Calculated properties

N on O's site in amorphous InGaZnO4 of low density (5.53 g/cm³) (charge -1, as a nitride ion, with N bonded to Zn at 2.00 Å, Zn at 2.00 Å, In at 2.10 Å, In at 2.12 Å) was studied in DFT (r2SCAN) (remark: a learned potential made the glass), where its highest harmonic frequency from a partial Hessian of the defect atoms only equals 656 cm-1 and its net Bader charge of that nitrogen atom equals -1.51 e.